First-principles data

Q: What does HSE06@PBE give for InGa3Se4 (P3m1) (-0.5% biaxial strain in the (0001) plane)?
A: The calculated bandgap is 1.35 eV.

Q: What does PBE+D3(BJ) give for WZrS₂Te₂ (P6̄m2) (in the WReS₂Te₂ lattice)?
A: The calculated bandgap is 0.00 eV.

Q: What does HSE06@PBE give for KLiNb₂O₆ (R3m)?
A: The calculated bandgap is 3.91 eV.

Q: What does r²SCAN+rVV10 give for Sn₂Ge₂SeSTe₂ (Pm) ((001) biaxial strain, ε = +1.5%) (remark: doubtful)?
A: The ΔE vs. the undeformed cell is 4.982 meV per atom.

Q: What does PET-OMat-S (machine-learned potential) give for Ru2Si (Pnma)?
A: The mean atomic volume is 13.2 Å3/atom.

Task: estimate the PBE+D3(BJ) result for HfVSe₄ (P2/m).
Answer: mean atomic volume 21.4 Å3/atom

Task: estimate the PBE+D3(BJ) result for W₂MoS₄Se₂ (P3m1) (uniaxial strain ε = -1% along [0001]) (remark: doubtful).
Answer: electron effective mass m* 0.65 m_0

Q: What does MEAM (force field) give for cobalt metal (Fd3̄m)?
A: The energy with respect to the hexagonal close-packed structure is 145.4 meV per atom.

Task: estimate the LDA result for TaGe (P6₃/mmc) (at 4 GPa, starting from the wurtzite structure) (remark: doubtful: it includes the strain energy of another functional's geometry).
Answer: relative enthalpy ΔH (vs. zincblende) -779.9 meV per atom

Task: estimate the PBE result for LaNiGa₂ (Cmmm) ((001) biaxial strain, ε = +1.5%).
Answer: average DOS within approximately ±0.2 eV of the Fermi level 0.668 states/eV per atom

Q: What does LAK give for barium manganese arsenide (I4/mmm) ((001) biaxial strain, ε = +1%)?
A: The magnetic moment is 0.00 μB per atom.

Q: What does r²SCAN give for ordered Sn₀.₂₅Si₀.₇₅O₂ (P2/m) (uniaxial strain ε = +1.5% along [001])?
A: The calculated minimum direct band gap is 3.827 eV.